Simulation summary

* theta-Al₂O₃, Mo diffusing interstitially, path: the lowest for long-range travel along one line, charge +2: r2SCAN (remark: a rival form or path lies close; the supercell may bias an open shell's anisotropy; it may have changed its form; not checked against measurements) hopping barrier for (001) biaxial strain of -2% 1.900 eV